molybdenum dinitride (MoN$_2$) [P6$_3$/mmc]
functional: PBE
theoretical largest E$_g$ near the Fermi energy: 1.068 eV
theoretical energy gap between occupied and unoccupied states: 1.068 eV